Al4P2AsSb in Pm by GGA-PBE → bulk modulus 67 GPa
ordered Hf0.5Zr0.5PI, 2D sheet by GGA-PBE → hole mass (harmonic mean over directions) 0.343 m_e
ordered Ga0.2Al0.8P in Imm2, +1% [010] uniaxial strain by GGA-PBE → volume 21 Å³ per atom
In3Ga3NAs5 in Pm, +1.6% uniaxial strain along [001] by PET-OMat-S (machine-learned potential) → energy relative to the unstrained cell 2.078 meV/atom, uniaxial stress, positive in tension 1.708 GPa
N2OZr2 in I4/mmm by GGA-PBE (remark: doubtful) → hole mass (harmonic mean over directions) 0.676 m_e
ordered KTa0.5Nb0.5O3 in P4mm, -0.75% [100] uniaxial strain by GGA-PBE (remark: doubtful) → hole mass (harmonic mean over directions) 1.528 m_e
SSe2Zn3 in Imm2 by PBE0@PBE → theoretical band gap 3.3 eV
GdMnInO4 in I4mm, on the lattice of GdCuInO4 by GGA-PBEsol → mean distance to the nearest neighbour 2.069 Å, mean distance from the Mn site to its 4 nearest neighbours 1.919 Å
CdSn2Se2Te in C2, C2 order with 50% unlike pairs by LDA (VWN) → density of states within about 0.4 eV of the Fermi level 0.172 states/eV per atom
HfZrC2 in R-3m, +1% biaxial strain in the (0001) plane by GGA-PBE → volume 13 Å³ per atom
brookite (O2Ti), ε_biax = +0.5% in the (001) plane by SevenNet-0 (machine-learned potential) → energy relative to the unstrained cell 0.478 meV/atom, mean in-plane stress, positive in tension 1.329 GPa
O6RuSr2Zr in P4/mmm by MACE-MPA-0 (machine-learned potential) → shear modulus (Hill average) 74.10 GPa, Young's modulus (Hill average) 191.9 GPa, elastic constant C11 279.4 GPa, elastic constant C12 92.02 GPa, elastic constant C13 90.89 GPa, elastic constant C33 299.1 GPa